Relaxed structures from a DFT study of one H2O molecule in amorphous In2O3

They can include metastable forms, forms that only their symmetry keeps from distorting, and reference structures, such as a clean host or a free molecule. Many lattices were held, and may come from another functional. Learned potentials proposed many of the starting structures, and made any amorphous part.

A cell of the film with one added H2O (2 H, 42 In and 64 O atoms), relaxed in r2SCAN+rVV10:
108
Lattice="11.0822 0.0886 -0.5153 0.0852 11.2186 0.0226 -0.5166 0.017 11.3726" pbc="T T T"
O 10.518 7.614 -0.215
O 4.643 11.233 0.104
O 7.688 6.294 0.217
O 9.89 4.316 0.278
In 0.398 5.511 0.318
In 5.864 1.46 0.733
O 9.518 1.578 0.712
O 6.983 3.288 0.662
O 1.74 3.694 0.763
O 10.572 10.16 0.969
O 4.524 5.509 1.212
O 4.634 8.678 1.221
In 3.14 10.287 1.167
In 8.555 10.834 1.229
O 1.781 8.745 1.413
O 7.388 9.038 1.409
In 3.175 7.111 1.6
O 1.96 0.934 1.715
In 8.926 3.378 1.864
In 7.746 7.058 2.148
In 5.767 4.244 2.189
O 1.164 6.116 2.294
O 6.801 0.369 2.36
O 4.833 2.385 2.353
In 0.065 8.086 2.423
In 0.032 0.702 2.552
O 7.722 5.028 2.73
O 10.908 2.778 2.812
O 9.628 7.305 2.933
In 5.847 9.577 2.888
In 1.283 4.186 3.023
O 3.902 10.512 3.18
O 9.538 11.181 3.199
In 3.268 1.407 3.319
O 3.421 7.63 3.65
O 6.416 7.617 3.727
O 8.356 2.807 3.849
O 2.763 3.327 4.212
O 5.447 4.68 4.182
In 7.753 0.789 4.284
O 1.301 0.038 4.391
O 0.68 8.556 4.506
In 2.65 9.352 4.528
O 6.682 10.198 4.727
In 4.681 6.547 4.808
In 10.573 6.886 4.773
In 10.677 10.401 4.812
In 10.268 2.83 4.914
In 7.637 4.664 4.867
O 0.331 4.805 5.024
O 3.966 1.12 5.29
In 4.909 3.019 5.369
O 8.605 6.358 5.576
In 7.46 8.283 5.607
O 9.491 8.896 5.643
O 9.547 0.87 5.737
O 6.565 1.672 5.807
In 2.019 4.168 6.227
O 3.367 5.771 6.272
In 5.452 10.999 6.323
In 2.16 0.667 6.354
O 9.068 3.756 6.412
O 5.723 7.324 6.393
O 3.419 9.957 6.419
O 0.906 2.303 6.463
O 6.332 4.319 6.513
O 3.764 3.222 7.11
O 0.17 6.711 7.307
O 6.865 9.635 7.283
O 0.624 10.454 7.329
In 10.322 8.668 7.542
In 7.299 2.812 7.592
In 9.409 5.477 7.588
In 10.302 0.743 7.758
In 4.805 5.129 7.791
O 5.599 0.65 8.215
H 1.094 2.909 8.172
O 8.822 7.362 8.249
In 5.633 8.161 8.271
O 2.531 0.822 8.426
O 1.434 3.784 8.455
O 8.444 1.43 8.639
In 4.173 2.014 8.834
In 2.412 10.026 8.855
O 9.659 10.191 8.94
H 0.66 4.235 8.998
O 6.149 6.268 9.018
In 1.531 6.518 8.995
In 7.449 10.854 8.992
O 5.69 3.437 9.062
O 8.31 4.182 9.073
O 3.333 5.566 9.202
O 0.973 8.505 9.32
O 4.115 8.999 9.396
O -0.145 5.244 9.59
O -0.068 1.904 9.822
O 6.894 8.964 9.864
In 8.153 7.387 10.169
In 9.319 2.71 10.256
In 6.691 4.7 10.378
O 3.471 2.603 10.746
O 1.496 10.785 10.731
O 6.708 0.17 10.949
In 2.932 4.615 11.045
In -0.083 9.395 11.049
In 1.578 1.735 11.073
In 5.352 9.555 11.111
O 1.765 6.406 11.168
